Computed values

1. monoclinic ordered LaSc1.5Ga0.5N3 (#6): r2SCAN calculated Eg^dir 0.601 eV
2. MgGa2S4 (R3m): LAK calculated Eg^dir 1.692 eV
3. monoclinic La3CuO6 (#10): PBEsol0 calculated Eg^dir 3.239 eV
4. Li2BeSnSe4 (I-4), at 1 GPa: HSE06 calculated Eg^dir 2.931 eV, hole effective mass (harmonic mean over directions) 0.534 m0
5. wurtzite InN (P63mc): B3LYP calculated Eg^dir 0.949 eV; vs experimental value: band gap = 0.7 eV (300 K, direct)
6. orthorhombic PdSiSe (#29): HSE12 calculated Eg^dir 1.031 eV
7. CO2 (Pa-3), at 4 GPa: HSE06+D3 calculated Eg^dir 8.951 eV
8. monoclinic C2H6Cd (#14), under 1 GPa pressure: HSE06+D3 calculated Eg^dir 5.003 eV
9. triclinic Na2H16SO12 (#2), (001) plane strained biaxially by +2.25%: DD-RSH-CAM calculated Eg^dir 10.60 eV
10. tetragonal ScPb2TaO6 (#127), -1% uniaxial strain parallel to [100]: sX-LDA calculated Eg^dir 2.364 eV
11. triclinic C7H5Br2NO2 (#2), under 2 GPa pressure: r²SCAN+D3(BJ) calculated Eg^dir 2.897 eV
12. orthorhombic SrMgSi (#62), +2% uniaxial strain parallel to [100]: revM11 calculated Eg^dir 4.382 eV